Simulation summary

HgZn5S3Se3 (Pmm2), neutral Se vacancy (site 2 of 3), 24-atom cell
functional: HSEsol+SOC
calculated maximum gap around the Fermi energy: 1.549 eV
calculated HOMO-LUMO gap: 1.549 eV

Cs2MoOCl5 (I4mm), (100) surface, 14.3 Å film
functional: HSE06
ionization potential (IP): 6.75 eV

(11-20)-oriented HfTeH2 surface (R3m, rhombohedral), 7.1 Å thick film
functional: PBEsol
ionization potential (IP): 4.84 eV

AgZrSc4 (P4/mmm, tetragonal)
functional: LDA
electronic DOS in a window of about ±0.2 eV centered on the Fermi energy: 1.568 states/eV per atom